Calculated properties

monoclinic HfO2 (P21/c), Nb on Hf's site next to Si on Hf's site, charge 0, spin 1/2, about C1 symmetry, nucleus: Hf with 7 O at 2.06 to 2.24 Å, 3.42 Å from the atom with the most spin
functional: PBEsol on HSE06 geometries
remark: hardly checked against measurements for such a metal; the isotropic part lacks core polarization
Hf-177 isotropic HFCC: 24.6 MHz
axial part (A∥ − A_iso)/2 of the ¹⁷⁷Hf hyperfine tensor: -0.45 MHz